When TiZnAl in P63/mmc is calculated with r²SCAN, the ΔH_f is -0.4 eV per atom. We ran PET-OMAD-S (machine-learned potential) on TaSi₅CGe₅ in P3m1 and found that its ΔH_f is 0.4 eV per atom. When the nickel vanadium germanide NiVGe in I4/mmm is calculated with r²SCAN, the ΔH_f is -0.2 eV per atom. When the calcium aluminum telluride CaAl₂Te₄ in P-42m is calculated with PET-OMAD-S (machine-learned potential), the ΔH_f is -0.6 eV per atom. When CO₂ in Fm-3m is calculated with WC (remark: doubtful: it includes the strain energy of another functional's geometry), the ΔH_f is 2.2 eV per atom. When the Pt-Au-Cu compound PtAu₄Cu₃ in Pmmm is calculated with PET-OMAD-S (machine-learned potential), the ΔH_f is 0.0 eV per atom. When the tin oxide Sn₄O₅ in C2/m is calculated with WC (remark: doubtful: it includes the strain energy of another functional's geometry), the ΔH_f is -1.3 eV per atom. We ran PBEsol on the Ta-W-Ir-Rh compound TaWIrRh₅ in Amm2 and found that its ΔH_f is -0.5 eV per atom.